First-principles data

orthorhombic Hf0.5Zr0.5O2(100) on amorphous SiO2, O atom (bonded to 2 Hf at 2.08 to 2.17 Å and 1 Zr at 2.12 Å; 2.7 Å from the defect's centre; 1.9 Å into the orthorhombic Hf0.5Zr0.5O2 from the interface) at an O vacancy with added 2 F (charge 0; at the interface) in a stack by PBEsol ΔSCF on HSE06 geometries (remark: atoms' shifts narrowly missed their lab check; one small model of the interface; the alloy is an ordered stand-in) => defect-induced shift in the O 1s binding energy of the same atom 0.01 eV, O 1s chemical shift due to initial-state effects, relative to the same atom in the defect-free system 0.04 eV, O 1s ΔBE, final-state part (with defect minus without, same atom) -0.03 eV
CO-substituted 1T-PtSe2 single layer, CO on the Se sublattice, free-standing by HSE06 (remark: depends on the cell's size; a hybrid suits the metal reservoir poorly; not checked against measurements) => formation energy when neutral (from graphite, O2 gas and solid Se) 0.73 eV
gas-phase dissociative electron attachment e⁻ + NbCl5(PMe3) → NbCl4(PMe3) + Cl⁻ by B2GP-PLYP-D3(BJ)//ωB97X-D3(BJ) (remark: not checked against measurements) => thermodynamic energy threshold E_thr at 0 K -0.40 eV
amorphous Ga-Zn mixed oxide with a molar Ga-to-Zn ratio of 1:1, Zn atom (bonded to 4 O; 2.82 Å from the defect) at interstitial H (charge -1; as H on metal; nearest metals Zn at 1.7 Å, Zn at 1.7 Å, Zn at 2.8 Å, Zn at 3.1 Å and Ga at 3.2 Å) by r2SCAN (remark: such values missed their lab check; a learned potential made the glass; usually not the lowest form at this charge) => ⁶⁷Zn C_Q -21.1 MHz, asymmetry parameter of the nuclear quadrupole interaction 0.89